{"compound": "3C-SiC", "space_group": "F-43m", "system": "Zn on Si's site, neutral, 2 unpaired electrons, 1e20 defects/cm³", "method": "PBEsol (partly with r²SCAN force constants) + T-matrix and Boltzmann transport", "remark": "the same calculation in r2SCAN missed its lab check; leaves out scattering by the defect's spin or reorientation; may not be converged in the phonon mesh; rough, as its spin state depends on the k-points", "reduction of the lattice thermal conductivity at 300 K [%]": 63, "added thermal resistivity at 300 K [m K/kW]": 3.5}
{"compound": "α-GaN", "system": "zirconium incorporated on the gallium sublattice (Zr_Ga), direction-averaged, q = +1, n_def = 1e20 cm⁻³, carrier-phonon scattering not included", "method": "PBEsol (partly with r²SCAN force constants) + T-matrix and Boltzmann transport", "remark": "the same calculation in r2SCAN missed its lab check on dopants that give free carriers; the defect's scattering is probably a little low; from a small supercell, whose images affect the defect strongly", "reduction of the lattice thermal conductivity at 300 K [%]": 35, "added thermal resistivity at 300 K [m K/kW]": 2.4}
{"compound": "alpha-Al2O3", "system": "copper incorporated on the aluminum sublattice (Cu_Al), 1E20 defects/cm3 of charge -2, Cu relaxes away from the ideal site, no phonon scattering by carriers, direction-averaged", "method": "HSE06 (partly with r²SCAN force constants) + T-matrix and Boltzmann transport", "remark": "the same calculation in r2SCAN missed its lab check on dopants that give free carriers; the defect's scattering is probably a little low; may not be converged in the phonon mesh", "reduction of the lattice thermal conductivity at 300 K [%]": 27, "added thermal resistivity at 300 K [m K/kW]": 9.9}
{"compound": "diamond cubic Si", "space_group": "No. 227", "system": "substitutional tungsten impurity (W_Si), charge q = 0, 2S = 2, n_def = 1×10²⁰ cm⁻³", "method": "r²SCAN + T-matrix and Boltzmann transport", "remark": "this method missed its lab check; leaves out scattering by the defect's spin or reorientation", "reduction of the lattice thermal conductivity at 300 K [%]": 67, "added thermal resistivity at 300 K [m K/kW]": 12}
{"compound": "zinc-blende AsGa", "system": "carbon incorporated on the gallium sublattice (C_Ga), 1E20 defects/cc, defect charge -1, free-carrier scattering off", "method": "r²SCAN + T-matrix and Boltzmann transport", "remark": "this method missed its lab check on dopants that give free carriers; the defect's scattering is probably a little low", "reduction of the lattice thermal conductivity at 300 K [%]": 49, "added thermal resistivity at 300 K [m K/kW]": 23}
{"compound": "alpha-Ga2O3", "system": "iron in an interstitial position (Fe_i), 1 × 10^20 defects per cm^3, each with charge +2 and 4 unpaired electrons, no scattering by free carriers, mean over crystal directions", "method": "r²SCAN + T-matrix and Boltzmann transport", "remark": "this method missed its lab check on dopants that give free carriers; the defect's scattering is probably a little low; leaves out scattering by the defect's spin or reorientation", "reduction of the lattice thermal conductivity at 300 K [%]": 24, "added thermal resistivity at 300 K [m K/kW]": 19}
{"compound": "2H-AlN", "system": "oxygen in an interstitial position (O_i), charge state +1, 1 unpaired electron, free-carrier scattering neglected, defect concentration 1×10²⁰ cm⁻³, directionally averaged", "method": "HSE06 (partly with r²SCAN force constants) + T-matrix and Boltzmann transport", "remark": "the same calculation in r2SCAN missed its lab check on dopants that give free carriers; the defect's scattering is probably a little low; leaves out scattering by the defect's spin or reorientation", "reduction of the lattice thermal conductivity at 300 K [%]": 45, "added thermal resistivity at 300 K [m K/kW]": 2.4}